Task: estimate the LDA result for Ga4InN5 (#160) (-3% biaxial strain in the (0001) plane).
Answer: a-axis length 3.120 Å, lattice parameter c 40.30 Å, calculated density 6.797 g/cm³, average distance from each atom to its closest neighbor 1.926 Å, shortest bond length from In to its first coordination sphere 2.047 Å and maximum distance from In to its first-shell neighbors 2.135 Å